Simulation summary

Task: estimate the r2SCAN on HSE06 geometries result for an Au_{Ge} center in Ge (at the measured lattice, charge -2, spin 1/2, about Cs symmetry, nucleus: Au with 4 Ge at 2.42 to 2.45 Å, part of the defect, 2.45 Å from the atom with the most spin) (remark: transition-metal guests' couplings missed their lab check; sensitive to the k-mesh; rough, as it's sensitive to the k-mesh; the orbital term is left out, and may be large).
Answer: ¹⁹⁷Au isotropic hyperfine coupling constant -21.2 MHz and dipolar part T of the ¹⁹⁷Au hyperfine coupling (A∥ = a_iso + 2T) 14.1 MHz